Computed values

formula & space group & system & method & largest local magnetic moment (spin contribution) [Bohr magnetons] \\
\hline
CdMnTe2 & Cm & +3% uniaxial strain along [100] & HSE06 hybrid DFT & 4.432 \\
BiLi$_3$Ni$_2$O$_6$ & #12 & - & r2SCAN meta-GGA & 1.650 \\